Calculations on S2TeY2 (Immm) with r2SCANh+SOC yield a calculated bandgap of 2.65 eV.